First-principles data

When SrSnSe$_2$ in P4/mmm is calculated with WC, the relative energy E$_{rel}$ (reference: Cm structure) is 1.62 meV per atom.
When K$_2$TaNbO$_6$ in Fm$\bar{3}$m is calculated with MACE-MPA-0 (machine-learned potential), the relative energy E$_{rel}$ (reference: Cm structure) is 2.30 meV per atom.
We ran MACE-MPA-0 (machine-learned potential) on ordered Mg$_{0.5}$Zn$_{0.5}$O in P3m1 and found that its relative energy E$_{rel}$ (reference: Cm structure) is -1.47 meV per atom.
When ordered ZnS$_{0.5}$Se$_{0.5}$ in P$\bar{4}$m2 is calculated with Stillinger-Weber (force field), the relative energy E$_{rel}$ (reference: Cm structure) is -0.480 meV per atom.